{"formula": "unsupported 6-cation-layer (001) slab cleaved from ferroelectric o-HfO2 (Pca21)", "case": "1×2 slab, polar c axis, OH⁻ and H⁺ adsorbed on the positive and negative faces respectively, 1 of each per 52 Å² cell", "xc": "r2SCAN on r2SCAN+rVV10 geometries", "remark": "not checked against measurements; includes the effect of the field from its faces' net charge", "surface excess energy per unit area relative to the parent crystal and gaseous H2O at 0 K, averaged over both sides [J/m2]": 1.643, "E_form from bulk monoclinic P21/c and free molecular H2O at 0 K [meV per cation]": 509.4}
{"formula": "unsupported 8-cation-layer (101) slab cleaved from ferroelectric o-Hf0.5Zr0.5O2 (Pca21)", "case": "alternating hafnium and zirconium planes, polar along c, strained +1.5% in both in-plane directions, both faces bare", "xc": "HSE06 on r2SCAN+rVV10 geometries", "remark": "not checked against measurements; includes the effect of the field from its faces' net charge; it may have no barrier to the lower form; only metastable", "slab excess energy over the equally strained bulk, divided by the combined area of both faces [J/m2]": 1.694, "energy relative to the unstrained bulk monoclinic (P21/c) phase [meV per cation]": 584.7}
{"formula": "free-standing (001) slab of tetragonal (P42/nmc) ZrO2 with 8 cation layers", "case": "(a, b, c) = (3.6, 3.6, 5.2) Å for indexing, 2:1 F-for-O exchange on both faces, 2 O replaced per face per 26 Å² cell", "xc": "PBEsol on r2SCAN+rVV10 geometries", "remark": "not checked against measurements; the film left that phase as it relaxed, and what it became depends on the search", "slab excess energy over the bulk crystal and isolated HF and H2O at 0 K, divided by the combined area of both faces [J/m2]": -1.167, "formation energy relative to bulk monoclinic P21/c and gas-phase HF and H2O at 0 K [meV per cation]": -156.7, "surface reaction energy for HF on the bare film, per O swapped for 2 F with H2O eliminated (negative if downhill) [eV]": -2.034, "absolute vacuum-level difference between the two surfaces [eV]": 0.01}